First-principles data

BeNb$_2$Si [P2$_1$/m] | r2SCAN | average vacancy-set energy 2.87 eV
Ni$_4$Co$_3$ [I4/mmm] | r2SCAN | average vacancy-set energy 1.64 eV
CoFe$_{14}$Ge [Cmmm] | r2SCAN | average vacancy-set energy 1.48 eV
Zn$_2$Ca$_2$Ba [Cmmm] | r2SCAN | average vacancy-set energy 1.01 eV